Simulation summary

At the PBE level, YScO3 [P2/m, #10] shows an average nearest-neighbor distance at the 7-coordinate Y site of 2.345 Å.